First-principles data

Compound & Space group & System & Theory & Remark & Result \\
\hline
Y$_{2}$PdGa(1 1 0) & #225 & d$_{slab}$ = 7.4 Å & hybrid DFT (HSE06) & doubtful: it includes the strain energy of another functional's geometry & surface energy 1.1 J/m² \\
NbS$_{2}$SeSnTe & Cm, #8 & - & rVV10 & doubtful: the cell and its end members may not have kept one structure & energy of mixing from NbSnS3Se and NbSnTe3Se in the Pm structure 25.29 meV/atom \\